According to r²SCAN, RuV$_2$O$_6$ (P2$_1$/c, monoclinic) has a largest atomic magnetic moment of 0.45 μB, a saturation magnetization of 0.00 T, an abs((N_↑ − N_↓)/(N_↑ + N_↓)) at E$_F$ of 84 % and an energy gain of the FM state over the most stable alternative spin configuration of -82 meV per magnetic atom.

According to r2SCAN+U, Cs$_2$Co$_2$O$_5$ (Aea2, orthorhombic) has a largest atomic magnetic moment of 2.79 μB, a saturation magnetization of 0.00 T and an energy gain of the FM state over the most stable alternative spin configuration of -438.5 meV per magnetic atom.

According to r2SCAN+U, chromium tetrafluoride (CrF$_4$) (Imm2, orthorhombic) (remark: the magnetic order is undecided) has a largest atomic magnetic moment of 1.59 μB, a saturation magnetization of 0.00 T and an energy gain of the FM state over the most stable alternative spin configuration of -4 meV per magnetic atom.

According to r2SCAN+U, BaCo$_2$O$_4$ (Ama2, orthorhombic) has a largest atomic magnetic moment of 2.71 μB, a saturation magnetization of 0.00 T and an energy gain of the FM state over the most stable alternative spin configuration of -273 meV per magnetic atom.